hexagonal GaN, P-N pair (P(N)–N(i)), charge 0, Cs symmetry, local vibrational mode: the highest of 4, shared by the defect's N and P by r²SCAN → harmonic wavenumber 1021 1/cm, harmonic vibrational frequency with the defect's ¹⁴N replaced by ¹⁵N 998 1/cm
bare (0001) surface of α-Al2O3, band of the Hf-O stretch of O bonded to Al and Hf (mixed with the antisymmetric Al-O stretch of O bonded to three Al and Hf; Al-O stretch of O bonded to three Al and Hf; one mode per cell) at the reacting site after the step HfCl3* → HfCl2* + Cl* (earlier: HfCl4 dissociates at its bond to Cl), 1.4 nm² cell by r2SCAN+rVV10 (remark: such values missed their lab check in r2SCAN+rVV10; other bonds also changed, which the equation doesn't show; the product may have lower forms; less sure, as it couples to atoms that were held) → harmonic wavenumber 676 1/cm
tetragonal HfSiO4 (I41/amd, No. 141), P-vacancy pair (PSi–VHf), charge -3, C2v symmetry, local vibrational mode: the 2nd highest of 2 by r²SCAN (remark: its lab check passed, but had no case like this; may lie within the host's longitudinal optical band) → harmonic wavenumber 1154 1/cm
bare Ru(0001) surface, band of the Mo-F stretch of F bonded to Mo and Ru (mixed with the skeletal bend at Mo bonded to five F and three Ru; skeletal bend at Ru bonded to F and 9 Ru; the lower in wavenumber of 2 such; one mode per cell) at the reacting site after the step MoF6 → MoF5* + F*, 1.0 nm² cell by r2SCAN+rVV10 (remark: such values missed their lab check in r2SCAN+rVV10; the product may have lower forms) → harmonic wavenumber 392 1/cm
α-cristobalite SiO2(101) with 4.9 single silanols per nm², band of the bend of OH bonded to Si (mixed with the Si-O stretch of OH bonded to Si; the higher in wavenumber of 2 such; one mode per cell) at the reacting site after the step In-O-H* + HfCl4 → In-O-HfCl3* + HCl (earlier: InMe3 binds at O-H and loses Me as CH4, then H2O replaces the grafted group's Me with OH, releasing CH4 (twice)), 1.6 nm² cell by rev-vdW-DF2 (remark: such values missed their lab check in r2SCAN+rVV10; the product may have lower forms) → harmonic wavenumber 1034 1/cm
polar orthorhombic HfO2 (Pca21, No. 29), Zr-O pair (Zr(Hf)–O(i)), charge 0, at a 3-fold site of O, C1 symmetry, local vibrational mode: the only one, mainly a stretch of O-O by RPBE at r2SCAN's lattice (remark: its lab check passed, but had no case like this) → harmonic wavenumber 911 1/cm
NH2/NH-terminated β-Si3N4(0001) (6.0 NH2 nm⁻², 6.0 NH nm⁻²), band of the twist of SiH2 bonded to I and N (mixed with the bend of NH bonded to two Si; one mode per cell) at the reacting site after the step N-H* + SiH2I2 → N-SiH2I* + HI, 1.5 nm² cell by rev-vdW-DF2 (remark: such values missed their lab check in r2SCAN+rVV10; the product may have lower forms) → harmonic wavenumber 791 1/cm
4H-SiC (P63mc, No. 186), S-Si pair (SC–SiC), 4H polytype, charge +2, C1 symmetry, local vibrational mode: the highest of 3, in a phonon gap by PBEsol at r2SCAN's lattice (remark: its lab check passed, but had no case like this) → harmonic wavenumber 671 1/cm
bare Mo(110), band of the symmetric Mo-Si stretch of SiH bonded to four Mo (one mode per cell) at the reacting site after the step SiH2Cl* → SiH2* + Cl* (earlier: SiH2Cl2 dissociates at its bond to Cl), 1.1 nm² cell by PBEsol (remark: such values missed their lab check in r2SCAN+rVV10; the product may have lower forms) → harmonic wavenumber 376 1/cm
bixbyite Y2O3, N incorporated on the O sublattice (NO), charge +4, C1 symmetry, local vibrational mode: the 2nd highest of 3, an asymmetric O-N-O stretch by HSE06 at r2SCAN's lattice (remark: its lab check passed, but had no case like this) → harmonic wavenumber 1009 1/cm
clean Si(100)-p(2×2) with buckled dimers, band of the C-C stretch of CH3 bonded to C (mixed with the N-C stretch of CH2 bonded to C and N; the 3rd highest in wavenumber of 3 such; 2 modes per cell) at the reacting site after the step Hf(NEtMe)4 → Hf(NEtMe)3* + NEtMe*, 1.2 nm² cell by PBEsol (remark: the product may have lower forms) → intensity-weighted mean harmonic frequency 883 1/cm
Ir(111), with a quarter layer of O in fcc hollows (2×2), band of the C-C stretch of CH bonded to two C and Ru (mixed with the bend of CH bonded to two C and Ru; C-C stretch of CH2 bonded to two C; the highest in wavenumber of 4 such; one mode per cell) at the reacting site after the step Ru(EtCp)2 → C14H17Ru* + H* (Ru(EtCp)2 dissociates at a C-H bond of an ethyl's CH3), 1.0 nm² cell by PBEsol (remark: such values missed their lab check in r2SCAN+rVV10; the product may have lower forms) → harmonic wavenumber 1463 1/cm